First-principles data

According to r2SCAN+U, the (001) Ruddlesden-Popper Sr3Fe2O6 surface (top layer O, then Sr, from the bulk band edges) has an electron affinity of 2.0 eV.
According to HSE06, the (20-1) Cu2Al2Te3Se surface in C2 (top layer Te, then Al, from the bulk band edges) has an electron affinity of 3.4 eV.